Within r2SCAN molecular dynamics, the recoil ejection of HfBr from the surface of monoclinic HfO2 (-111) slab, initially bare and then modified by exchanging O for 2 Br (3.1 per nm²) (outward-normal kick to the whole HfBr group incl. shared ligands, 4 Hf-O, 1 Hf-Br and 1 Br-Hf bonds to the surface, Hf 2.50 Å below the highest atom, 1.31 nm² cell, 0 K, one trajectory, 27.44 eV recoil, departing fragment = kicked atoms plus ligands that stayed on them, minus any that broke away) is found to have a retarding force on the leaving fragment at 275.31 fs of 1.55 eV/Å.
Within r2SCAN molecular dynamics, the recoil ejection of MoH from the surface of (110) surface of molybdenum, initially bare, with 1.2 hydrogen atoms added per square nanometer (outward-normal kick to the whole MoH group incl. shared ligands, 10 Mo-Mo and 2 H-Mo bonds to the surface, Mo 1.11 Å below the highest atom, 0.84 nm² cell, 0 K, single trajectory at 7.852 eV recoil, departing fragment = kicked atoms plus ligands still attached, minus any that broke away) is found to have a retarding force on the leaving fragment at 13.99 fs of 2.88 eV/Å, a retarding force on the leaving fragment at 27.19 fs of 2.21 eV/Å, a retarding force on the leaving fragment at 44.79 fs of 2.35 eV/Å, a retarding force on the leaving fragment at 62.39 fs of 2.48 eV/Å, a retarding force on the leaving fragment at 82.19 fs of 1.61 eV/Å and a retarding force on the leaving fragment at 108.59 fs of 0.82 eV/Å.
Within r2SCAN molecular dynamics, the recoil ejection of SiF from the surface of β-Si3N4(0001) with 6.0 F per nm² and 6.0 NH per nm² (outward normal recoil of the entire SiF group, E = 21.86 eV (3 Si-N bonds to the substrate, Si depth 1.28 Å from the topmost atom), 1.50 nm² lateral cell, 0 K, 1 trajectory, ejected fragment = kicked atoms + ligands carried along − any that split off) is found to have a retarding force on the leaving fragment at 5.73 fs of 7.75 eV/Å, a retarding force on the leaving fragment at 11.63 fs of 9.38 eV/Å, a retarding force on the leaving fragment at 19.05 fs of 7.57 eV/Å, a retarding force on the leaving fragment at 27.44 fs of 6.20 eV/Å, a retarding force on the leaving fragment at 37.19 fs of 5.05 eV/Å and a retarding force on the leaving fragment at 52.19 fs of 3.86 eV/Å.